Simulation summary

RPBE on r2SCAN geometries run on amorphous Ru70Ta30 with one added V atom, relaxed from the largest voids, mean over sites (remark: not checked against measurements; a learned potential made the glass) finished: solution energy relative to bulk V = -0.41 eV
r2SCAN+rVV10 run on HfO2 with the monoclinic P21/c structure and dual cation substitution by La (6.25%) and V (6.25%), stress-free, one quasi-random Hf28La2V2O64 cell (remark: not checked against measurements) finished: shortest lattice parameter of the pseudocubic cell = 5.119 Å, bpc (apc ≤ bpc ≤ cpc) = 5.165 Å, longest pseudocubic lattice parameter = 5.358 Å
LC-ωPBE-D3(BJ)/SMD//B3LYP-D4 with no outer waters run on aqueous conversion of [Cd(C2H4NO2)(OH)(H2O)4] (octahedral, singlet, ligand bound by 1 amine N) to [Cd(C2H4NO2)(OH)(H2O)] (tetrahedral, singlet, ligand bound by 1 amine N and 1 carboxyl O), balanced by liquid water; ligand, in any protonation state: glycinate (remark: not checked against measurements) finished: Gibbs energy change under standard-state conditions at 25 °C = -38.6 kJ/mol
hybrid DFT (HSE06) run on cubic yttrium oxide (No. 206), substitutional Zr on the Y site (Zr_{Y}), on the Y site with 6 O neighbours at a mean 2.28 Å, net spin 1 μB at charge 0 and 0 μB at charge -1, in a metastable form at charge -1 finished: configuration-coordinate difference ΔQ between the q = 0 and q = -1 equilibrium geometries = 2.84 amu^½ Å, largest atomic displacement between the 0 and -1 charge states = 0.14 Å
HSE06 on r2SCAN geometries run on amorphous 2:1:3 indium-gallium-zinc oxide, O atom (bonded to 4 In; 2.80 Å from the defect) at interstitial H (charge +1; as a hydroxyl; nearest metals Zn at 2.4 Å, In at 2.7 Å, In at 2.7 Å, Zn at 2.9 Å and Zn at 3.0 Å) (remark: such values missed their lab check; a learned potential made the glass; the sign means little, as η is near 1) finished: ¹⁷O QCC (C_Q) = -3.62 MHz
r2SCAN+rVV10 run on (110) surface of ZnF2 with one extra ZnF2 unit, ligand transfer F* + SiCl4 → Cl* + SiFCl3, which hands Cl to the added Zn atom (originally bonded to 5 F), 1.65 nm² cell (remark: the product has a lower form) finished: equilibrium length of the newly formed Cl-Zn bond in the optimized product structure = 2.09 Å
DFT (r2SCAN) run on amorphous In-Ga-Zn oxide (In:Ga:Zn = 1:3:6), O atom (of those within 4 Å) whose 1s level changes most at an O vacancy (charge +2) (remark: such values missed their lab check; a learned potential made the glass; some sites aren't minima in HSE06; most sites include a lasting rearrangement of the glass) finished: mean absolute nuclear quadrupole coupling constant C_Q of oxygen-17 across 37 sites = 3.50 MHz, lower end of the range of ¹⁷O C_Q magnitudes across 37 sites = 1.52 MHz, maximum magnitude of the ¹⁷O quadrupolar coupling constant C_Q over 37 sites = 6.26 MHz, ¹⁷O NQCC (C_Q) magnitude scatter (1σ, N = 37 sites) = 1.32 MHz, mean absolute ¹⁷O NQCC (C_Q) for the 4 sites with a first coordination shell of 2 Ga and 1 Zn = 5.08 MHz, mean absolute ¹⁷O NQCC (C_Q) for the 3 sites with a first coordination shell of 2 Ga and 2 Zn = 3.41 MHz
optB88-vdW//rev-vdW-DF2 run on Mo(acac)2* → Mo(CH3C(O)CHC(CH2)O)(acac)* + H* on Mo(111), acac: acetylacetonate (remark: the same calculation in rev-vdW-DF2 missed its lab check) finished: forward activation barrier from the adsorbed reactant = 0.72 eV